D03 Ta3W, manganese dissolved at low concentration | r²SCAN (remark: it replaces Ta) | enthalpy of solution at saturation 0.43 eV | volume change -4.2 Å³ per solute atom | μ_solute 3.1 μB
Y-Pd-In compound Y5Pd2In4 (space group Pbam), silicon dissolved at low concentration | r²SCAN (remark: it replaces In) | enthalpy of solution at saturation 0.71 eV | volume change -9.0 Å³ per solute atom
La3In4Ge (lanthanum indium germanide) (space group I4/mcm), strontium dissolved at low concentration | r²SCAN (remark: it replaces La) | enthalpy of solution at saturation 0.71 eV | volume change 4.8 Å³ per solute atom
B2 FeCo, bismuth dissolved at low concentration | r²SCAN (remark: it replaces Fe) | enthalpy of solution at saturation 2.57 eV | volume change 12.4 Å³ per solute atom
MnP-type NiSi (space group Pnma), arsenic dissolved at low concentration | r²SCAN (remark: it replaces Si) | enthalpy of solution at saturation 0.53 eV | volume change 3.6 Å³ per solute atom
hexagonal NbSi2, iridium dissolved at low concentration | r²SCAN (remark: it replaces Nb) | enthalpy of solution at saturation 1.45 eV | volume change -5.3 Å³ per solute atom | strongest solute–vacancy binding energy among neighboring sites 0.90 eV
Ti-W compound TiW7 (space group P4/mmm), silicon dissolved at low concentration | r²SCAN (remark: it replaces W) | enthalpy of solution at saturation 1.97 eV | volume change -2.3 Å³ per solute atom
Mo2N (space group I41/amd), dilute Ir solute | r²SCAN (remark: it replaces Mo) | enthalpy of solution at saturation 2.10 eV | volume change 0.2 Å³ per solute atom
Mn-Ga compound MnGa4 (space group Im-3m), copper dissolved at low concentration | r²SCAN (remark: it replaces Ga) | enthalpy of solution at saturation 0.67 eV | volume change -3.2 Å³ per solute atom
WGe2 (tungsten germanide) (space group Pnma), hafnium dissolved at low concentration | r²SCAN (remark: it replaces W) | enthalpy of solution at saturation 0.69 eV | volume change 6.8 Å³ per solute atom
Mn3B4 (manganese boride) (space group Immm), silicon dissolved at low concentration | r²SCAN (remark: it replaces Mn) | enthalpy of solution at saturation 1.75 eV | volume change -0.7 Å³ per solute atom
Co8RhS8 (space group Fm-3m), dilute Ir solute | r²SCAN (remark: it replaces Rh) | enthalpy of solution at saturation 0.29 eV | volume change -1.2 Å³ per solute atom
monoclinic Ni4B3, arsenic dissolved at low concentration | r²SCAN (remark: it replaces B) | enthalpy of solution at saturation 2.11 eV | volume change 8.8 Å³ per solute atom
Zr2Fe3Si (zirconium iron silicide) (space group P6_3/mmc), phosphorus dissolved at low concentration | r²SCAN (remark: it replaces Si) | enthalpy of solution at saturation 0.68 eV | volume change -1.1 Å³ per solute atom
Cu3Au-type Mn3Ge, copper dissolved at low concentration | r²SCAN (remark: it replaces Mn) | enthalpy of solution at saturation 0.48 eV | volume change -0.5 Å³ per solute atom
C15 TaCo2 (space group Fd-3m), dilute V solute | r²SCAN (remark: it replaces Ta) | enthalpy of solution at saturation 0.03 eV | volume change -3.1 Å³ per solute atom | μ_solute 1.6 μB
MnGe (space group P213), dilute Ta solute | r²SCAN (remark: it replaces Mn) | enthalpy of solution at saturation 0.30 eV | volume change 9.0 Å³ per solute atom
α-ZrSi (space group Pnma), gallium dissolved at low concentration | r²SCAN (remark: it replaces Si) | enthalpy of solution at saturation -0.06 eV | volume change 2.8 Å³ per solute atom
Ta-W compound TaW7 (space group P4/mmm), gallium dissolved at low concentration | r²SCAN (remark: it replaces W) | enthalpy of solution at saturation 1.07 eV | volume change -1.1 Å³ per solute atom
Ti2GaC MAX phase (space group P63/mmc), dilute O solute on C's site | r²SCAN | enthalpy of solution at saturation -0.25 eV | volume change -3.8 Å³ per solute atom
Ti5NiSb3 (titanium nickel antimonide) (space group P6_3/mcm), platinum dissolved at low concentration | r²SCAN (remark: it replaces Ni) | enthalpy of solution at saturation 0.32 eV | volume change 6.4 Å³ per solute atom
LaRh2Ge2 (space group I4/mmm), dilute P solute | r²SCAN (remark: it replaces Ge) | enthalpy of solution at saturation 0.16 eV | volume change -4.1 Å³ per solute atom
Ti4ON3 (space group Pm-3m), tellurium dissolved at low concentration | r²SCAN (remark: it replaces N) | enthalpy of solution at saturation 7.44 eV | volume change 23.5 Å³ per solute atom
Y-Cu compound YCu2 (space group Imma), tin dissolved at low concentration | r²SCAN (remark: it replaces Cu) | enthalpy of solution at saturation 0.80 eV | volume change 12.0 Å³ per solute atom
MoP (space group P-6m2), dilute S solute | r²SCAN (remark: it replaces P) | enthalpy of solution at saturation 0.59 eV | volume change 0.0 Å³ per solute atom
Ti2C (space group Fd-3m), dilute Sb solute | r²SCAN (remark: it replaces Ti) | enthalpy of solution at saturation 4.96 eV | volume change 2.3 Å³ per solute atom
Ti5Ge3 (titanium germanide) (space group P6_3/mcm), scandium dissolved at low concentration | r²SCAN (remark: it replaces Ti) | enthalpy of solution at saturation 0.06 eV | volume change 4.9 Å³ per solute atom
CrGe (chromium germanide) (space group P2_13), phosphorus dissolved at low concentration | r²SCAN (remark: it replaces Ge) | enthalpy of solution at saturation 0.60 eV | volume change -5.2 Å³ per solute atom
Nb2PdS6 (niobium palladium sulfide) (space group C2/m), aluminum dissolved at low concentration | r²SCAN+rVV10 (remark: it replaces Pd) | enthalpy of solution at saturation 1.04 eV | volume change -0.1 Å³ per solute atom
antiperovskite Mn3CuN (space group Pm-3m), dilute Ni solute | r²SCAN (remark: it replaces Cu) | enthalpy of solution at saturation 0.21 eV | volume change -2.2 Å³ per solute atom | μ_solute 0.8 μB
CaRuO3 (calcium ruthenium oxide) (space group Pnma), arsenic dissolved at low concentration | r²SCAN (remark: it replaces Ru) | enthalpy of solution at saturation 1.41 eV | volume change -3.5 Å³ per solute atom
Ni2P (space group P-62m), dilute Si solute | r²SCAN (remark: it replaces P) | enthalpy of solution at saturation -0.02 eV | volume change 0.7 Å³ per solute atom